DFT results

AlRh [I4₁/amd, tetragonal] (lattice fixed to that of AlCu) was studied in HSE06, where its calculated band gap equals 0.00 eV.